| compound | symmetry | case | method | remark | result |
|---|---|---|---|---|---|
| Mg$_{7}$Au | Fm$\bar{3}$m | - | DFT-HSE06 | doubtful | mean density of states in a window of roughly ±0.4 eV centred on E$_{F}$ 0.442 states/eV per atom |
| Co$_{2}$AlSi$_{2}$ | P$\bar{3}$m1 | Sb on the Al site (Sb$_{\mathrm{Al}}$), substitution level 1/6 | BLYP | - | mean density of states in a window of roughly ±0.4 eV centred on E$_{F}$ 0.280 states/eV per atom |
| Y$_{2}$Co$_{3}$ZnGe$_{4}$ | P$\bar{4}$m2 | neutral Zn-on-Y antisite defect (Zn$_{\mathrm{Y}}$), 30-atom simulation cell | DFT-r2SCAN | - | mean density of states in a window of roughly ±0.4 eV centred on E$_{F}$ 0.547 states/eV per atom; degree of spin polarisation around E$_{F}$ -10.22 %; total magnetic moment per cell 4.403 μB; largest on-site spin moment 1.644 μB |
| Ni3Si | I4/mmm | neutral Ni vacancy (site 1 of 3), 32-atom cell | DFT-HSE06 | - | mean density of states in a window of roughly ±0.4 eV centred on E$_{F}$ 0.524 states/eV per atom |
| molybdenum diphosphide | Cmc2$_{1}$ | Ta on the Mo site (Ta$_{\mathrm{Mo}}$), substitution level 1/12 | DFT-PBEsol | - | mean density of states in a window of roughly ±0.4 eV centred on E$_{F}$ 0.209 states/eV per atom |
| kagome iron germanide | - | Al on the Fe site (Al$_{\mathrm{Fe}}$), substitution level 1/18 | DFT-r2SCAN | - | mean density of states in a window of roughly ±0.4 eV centred on E$_{F}$ 0.530 states/eV per atom; degree of spin polarisation around E$_{F}$ -8.58 %; total magnetic moment per cell 37.6 μB; largest on-site spin moment 2.591 μB |
| HfZr4Zn3 | P4/mmm | Ta substituting for Zr (next to 4 Hf, 4 Zn and 4 Zr), 1 in 16 | r²SCAN+SOC | doubtful: the cell may not be fully relaxed | mean density of states in a window of roughly ±0.4 eV centred on E$_{F}$ 0.770 states/eV per atom |
| Sc$_{4}$AuGa$_{3}$ | Pmm2 | - | DFT-PBEsol | - | mean density of states in a window of roughly ±0.4 eV centred on E$_{F}$ 0.816 states/eV per atom |
| ScTiNi | P$\bar{6}$2m | Nb on the Sc site (Nb$_{\mathrm{Sc}}$), substitution level 1/9 | DFT-r2SCAN | - | mean density of states in a window of roughly ±0.4 eV centred on E$_{F}$ 0.813 states/eV per atom |
| Hf2Au2In | P42/mnm | - | r²SCAN+rVV10 | - | mean density of states in a window of roughly ±0.4 eV centred on E$_{F}$ 0.512 states/eV per atom |
| Hf4GaC2Se | P-6m2 | neutral Hf vacancy (site 1 of 2), 32-atom cell | DFT-HSE06 | - | mean density of states in a window of roughly ±0.4 eV centred on E$_{F}$ 0.235 states/eV per atom |
| LaYRu2Zn | Imm2 | - | DFT-PBEsol | - | mean density of states in a window of roughly ±0.4 eV centred on E$_{F}$ 0.795 states/eV per atom |
| ZrSn$_{3}$S$_{6}$Te$_{2}$ | Cm | P on the S site (P$_{\mathrm{S}}$) (site 2 of 4), substitution level 1/12 | DFT (LDA) | - | mean density of states in a window of roughly ±0.4 eV centred on E$_{F}$ 0.259 states/eV per atom |
| Ta$_{2}$WSnS$_{8}$ | P1 | N on the S site (N$_{\mathrm{S}}$) (site 4 of 8), substitution level 1/16 | HSE12s | - | mean density of states in a window of roughly ±0.4 eV centred on E$_{F}$ 0.245 states/eV per atom |
| Nb$_{2}$Mo$_{16}$C$_{9}$ | C2 | middle impurity pair | DFT-HSE06 | - | mean density of states in a window of roughly ±0.4 eV centred on E$_{F}$ 0.462 states/eV per atom |
| V$_{4}$Cr$_{3}$Ru | Pmmm | neutral O interstitial defect (O$_{\mathrm{i}}$), 32-atom simulation cell | DFT-r2SCAN | - | mean density of states in a window of roughly ±0.4 eV centred on E$_{F}$ 0.628 states/eV per atom |